| formula | space group | case | functional | avg. distance from Fe to its 7 NNs [Å] |
|---|---|---|---|---|
| FeCoB₂ | Pmma | 1 + 1 superlattice | DFT (PBE) | 2.125 |